compound & symmetry & functional & result \\
\hline
Cu$_{2}$CdGeTe$_{2}$S$_{2}$ & Fmm2 & DFT-r2SCAN & electric field gradient V$_{zz}$ at S 11.8 ×10²¹ V/m²; η of the EFG at S 0.20; absolute value of the nuclear quadrupole coupling constant of sulfur 19.8 MHz; highest S NQR frequency 9.95 MHz \\
Sc$_{2}$Pd$_{9}$Cu & P4/mmm & DFT-r2SCAN & electric field gradient V$_{zz}$ at Sc -0.28 ×10²¹ V/m²; η of the EFG at Sc 0.00; absolute value of the nuclear quadrupole coupling constant of scandium 1.49 MHz; highest Sc NQR frequency 0.319 MHz; electric field gradient V$_{zz}$ at Cu -0.46 ×10²¹ V/m²; η of the EFG at Cu 0.00 \\
Sr2Mg5Zn12 & R-3m & DFT-r2SCAN & electric field gradient V$_{zz}$ at Sr -0.29 ×10²¹ V/m²; η of the EFG at Sr 0.00; absolute value of the nuclear quadrupole coupling constant of strontium 2.14 MHz; highest Sr NQR frequency 0.357 MHz \\
La$_{2}$MgPd$_{3}$Zn$_{4}$ & P$\bar{4}$m2 & DFT-r2SCAN & electric field gradient V$_{zz}$ at La 2.66 ×10²¹ V/m²; η of the EFG at La 0.43; absolute value of the nuclear quadrupole coupling constant of lanthanum 13.2 MHz; highest La NQR frequency 2.78 MHz; electric field gradient V$_{zz}$ at Mg -0.32 ×10²¹ V/m²; η of the EFG at Mg 0.00 \\
BaErAgSe$_{3}$ & Cmcm & r2SCAN+rVV10 & electric field gradient V$_{zz}$ at Ag 2.21 ×10²¹ V/m²; η of the EFG at Ag 0.98; electric field gradient V$_{zz}$ at Ba 0.22 ×10²¹ V/m²; η of the EFG at Ba 0.43; absolute value of the nuclear quadrupole coupling constant of barium 1.25 MHz; highest Ba NQR frequency 0.643 MHz \\
Zn2SiO5 & Imm2 & DFT-r2SCAN & electric field gradient V$_{zz}$ at Zn -2.46 ×10²¹ V/m²; η of the EFG at Zn 0.67; absolute value of the nuclear quadrupole coupling constant of zinc 7.27 MHz; highest Zn NQR frequency 2.03 MHz; electric field gradient V$_{zz}$ at Si 1.41 ×10²¹ V/m²; η of the EFG at Si 0.17 \\
La$_{3}$AgC & C2/m & DFT-r2SCAN & electric field gradient V$_{zz}$ at Ag -10.9 ×10²¹ V/m²; η of the EFG at Ag 0.03; electric field gradient V$_{zz}$ at C 0.11 ×10²¹ V/m²; η of the EFG at C 0.87 \\
Pb$_{5}$Ga$_{2}$Cl$_{12}$ & C2/m & r2SCAN+rVV10 & electric field gradient V$_{zz}$ at Ga -2.67 ×10²¹ V/m²; η of the EFG at Ga 0.33; absolute value of the nuclear quadrupole coupling constant of gallium 11.0 MHz; highest Ga NQR frequency 5.61 MHz \\
AuSn2 & R-3m & DFT-r2SCAN & electric field gradient V$_{zz}$ at Sn -8.39 ×10²¹ V/m²; η of the EFG at Sn 0.00 \\
Sr$_{2}$CoInO$_{5}$ & Cmc2$_{1}$ & r2SCAN+U & electric field gradient V$_{zz}$ at Co 12.9 ×10²¹ V/m²; η of the EFG at Co 0.82; absolute value of the nuclear quadrupole coupling constant of cobalt 131 MHz; highest Co NQR frequency 26.0 MHz; electric field gradient V$_{zz}$ at In 5.40 ×10²¹ V/m²; η of the EFG at In 0.72 \\
SrCo$_{2}$B$_{2}$ & I4/mmm & DFT-r2SCAN & electric field gradient V$_{zz}$ at Sr -11.1 ×10²¹ V/m²; η of the EFG at Sr 0.00; absolute value of the nuclear quadrupole coupling constant of strontium 81.5 MHz; highest Sr NQR frequency 13.6 MHz; electric field gradient V$_{zz}$ at Co 2.10 ×10²¹ V/m²; η of the EFG at Co 0.00 \\
Ag$_{2}$BeSiS$_{4}$ & I$\bar{4}$ & DFT-r2SCAN & electric field gradient V$_{zz}$ at Be -0.011 ×10²¹ V/m²; η of the EFG at Be 0.00; absolute value of the nuclear quadrupole coupling constant of beryllium 0.014 MHz; highest Be NQR frequency 0.007 MHz; electric field gradient V$_{zz}$ at Si -0.058 ×10²¹ V/m²; η of the EFG at Si 0.00 \\
C$_{8}$H$_{10}$CuNS & R3 & r2SCAN+rVV10 & electric field gradient V$_{zz}$ at N -9.18 ×10²¹ V/m²; η of the EFG at N 0.03; absolute value of the nuclear quadrupole coupling constant of nitrogen 4.54 MHz; highest N NQR frequency 3.44 MHz; electric field gradient V$_{zz}$ at Cu 9.79 ×10²¹ V/m²; η of the EFG at Cu 0.39 \\
TiRhAs & Pnma & DFT-r2SCAN & electric field gradient V$_{zz}$ at Ti -2.06 ×10²¹ V/m²; η of the EFG at Ti 0.02; absolute value of the nuclear quadrupole coupling constant of titanium 12.3 MHz; highest Ti NQR frequency 2.63 MHz; electric field gradient V$_{zz}$ at Rh 1.33 ×10²¹ V/m²; η of the EFG at Rh 0.18 \\
Cu$_{5}$Au$_{2}$Zn & I4/mmm & DFT-r2SCAN & electric field gradient V$_{zz}$ at Zn 1.15 ×10²¹ V/m²; η of the EFG at Zn 0.00; absolute value of the nuclear quadrupole coupling constant of zinc 3.38 MHz; highest Zn NQR frequency 1.01 MHz \\
Ni$_{6}$GaAl$_{5}$ & Cmmm & DFT-r2SCAN & electric field gradient V$_{zz}$ at Ga -0.08 ×10²¹ V/m²; η of the EFG at Ga 0.61; absolute value of the nuclear quadrupole coupling constant of gallium 0.332 MHz; highest Ga NQR frequency 0.176 MHz \\
Na2CuSiS4 & I-4 & DFT-r2SCAN & electric field gradient V$_{zz}$ at Cu -7.98 ×10²¹ V/m²; η of the EFG at Cu 0.00; absolute value of the nuclear quadrupole coupling constant of copper 42.4 MHz; highest Cu NQR frequency 21.2 MHz; electric field gradient V$_{zz}$ at Si 1.14 ×10²¹ V/m²; η of the EFG at Si 0.00 \\
YbTi$_{2}$Al$_{20}$ & Fd$\bar{3}$m & DFT-r2SCAN & electric field gradient V$_{zz}$ at Yb 0.00 ×10²¹ V/m²; electric field gradient V$_{zz}$ at Ti -3.19 ×10²¹ V/m²; η of the EFG at Ti 0.00; absolute value of the nuclear quadrupole coupling constant of titanium 19.0 MHz; highest Ti NQR frequency 4.08 MHz \\
VRhPt & C2/m & DFT-r2SCAN & electric field gradient V$_{zz}$ at V -2.16 ×10²¹ V/m²; η of the EFG at V 0.66; absolute value of the nuclear quadrupole coupling constant of vanadium 2.72 MHz; highest V NQR frequency 0.556 MHz; electric field gradient V$_{zz}$ at Rh 2.18 ×10²¹ V/m²; η of the EFG at Rh 0.45 \\
RhPd$_{8}$Au$_{2}$ & C2/m & DFT-r2SCAN & electric field gradient V$_{zz}$ at Rh -1.61 ×10²¹ V/m²; η of the EFG at Rh 0.93 \\
CrV$_{4}$S$_{8}$ & P6$_{3}$/mmc & DFT-r2SCAN & electric field gradient V$_{zz}$ at Cr -1.52 ×10²¹ V/m²; η of the EFG at Cr 0.01; absolute value of the nuclear quadrupole coupling constant of chromium 5.51 MHz; highest Cr NQR frequency 2.76 MHz \\
TiNbMo & Fmm2 & DFT-r2SCAN & electric field gradient V$_{zz}$ at Ti 0.92 ×10²¹ V/m²; η of the EFG at Ti 0.78; absolute value of the nuclear quadrupole coupling constant of titanium 5.50 MHz; highest Ti NQR frequency 1.10 MHz; electric field gradient V$_{zz}$ at Nb -0.62 ×10²¹ V/m²; η of the EFG at Nb 0.05 \\
Na3Mn2CrTe6 & C2/m & r2SCAN+rVV10 & electric field gradient V$_{zz}$ at Mn 0.28 ×10²¹ V/m²; η of the EFG at Mn 0.02; absolute value of the nuclear quadrupole coupling constant of manganese 2.23 MHz; highest Mn NQR frequency 0.670 MHz; electric field gradient V$_{zz}$ at Cr 0.46 ×10²¹ V/m²; η of the EFG at Cr 0.01 \\
Ba3Cu2RuO9 & C2/m & r2SCAN+U & electric field gradient V$_{zz}$ at Cu -11.1 ×10²¹ V/m²; η of the EFG at Cu 0.04; absolute value of the nuclear quadrupole coupling constant of copper 59.0 MHz; highest Cu NQR frequency 29.5 MHz; electric field gradient V$_{zz}$ at Ru 6.03 ×10²¹ V/m²; η of the EFG at Ru 0.04 \\
K$_{2}$PbCl$_{4}$F$_{2}$ & C2/m & r2SCAN+rVV10 & electric field gradient V$_{zz}$ at K -1.74 ×10²¹ V/m²; η of the EFG at K 0.20; absolute value of the nuclear quadrupole coupling constant of potassium 2.54 MHz; highest K NQR frequency 1.28 MHz; electric field gradient V$_{zz}$ at Pb -4.98 ×10²¹ V/m²; η of the EFG at Pb 0.55 \\
CuFeIrO$_{6}$ & C2/c & r2SCAN+U & electric field gradient V$_{zz}$ at Cu -16.1 ×10²¹ V/m²; η of the EFG at Cu 0.81; absolute value of the nuclear quadrupole coupling constant of copper 85.8 MHz; highest Cu NQR frequency 47.3 MHz; electric field gradient V$_{zz}$ at Fe 1.18 ×10²¹ V/m²; η of the EFG at Fe 0.41 \\
MoAl & P4/nmm & DFT-r2SCAN & electric field gradient V$_{zz}$ at Mo -0.49 ×10²¹ V/m²; η of the EFG at Mo 0.00; absolute value of the nuclear quadrupole coupling constant of molybdenum 0.263 MHz; highest Mo NQR frequency 0.079 MHz; electric field gradient V$_{zz}$ at Al -1.83 ×10²¹ V/m²; η of the EFG at Al 0.00 \\
C$_{16}$H$_{14}$N$_{2}$O$_{3}$S & P$\bar{1}$ & r2SCAN+rVV10 & electric field gradient V$_{zz}$ at S 7.86 ×10²¹ V/m²; η of the EFG at S 0.14; absolute value of the nuclear quadrupole coupling constant of sulfur 13.2 MHz; highest S NQR frequency 6.62 MHz \\
SnBi & I$\bar{4}$m2 & r2SCAN+rVV10 & electric field gradient V$_{zz}$ at Bi 15.5 ×10²¹ V/m²; η of the EFG at Bi 0.00; absolute value of the nuclear quadrupole coupling constant of bismuth 159 MHz; highest Bi NQR frequency 26.4 MHz \\
Ba$_{2}$RhPdZn$_{6}$ & Fm$\bar{3}$m & DFT-r2SCAN & electric field gradient V$_{zz}$ at Ba 0.00 ×10²¹ V/m²; electric field gradient V$_{zz}$ at Rh 0.00 ×10²¹ V/m²; electric field gradient V$_{zz}$ at Pd 0.00 ×10²¹ V/m²; electric field gradient V$_{zz}$ at Zn -12.9 ×10²¹ V/m²; η of the EFG at Zn 0.00; absolute value of the nuclear quadrupole coupling constant of zinc 38.0 MHz \\
AlTa$_{2}$Te$_{4}$ & P2$_{1}$/c & r2SCAN+rVV10 & electric field gradient V$_{zz}$ at Al -4.34 ×10²¹ V/m²; η of the EFG at Al 0.61; absolute value of the nuclear quadrupole coupling constant of aluminum 15.4 MHz; highest Al NQR frequency 4.34 MHz \\
V$_{3}$WCr & C2/m & DFT-r2SCAN & electric field gradient V$_{zz}$ at W -2.44 ×10²¹ V/m²; η of the EFG at W 0.34; electric field gradient V$_{zz}$ at Cr -0.69 ×10²¹ V/m²; η of the EFG at Cr 0.21; absolute value of the nuclear quadrupole coupling constant of chromium 2.50 MHz; highest Cr NQR frequency 1.26 MHz \\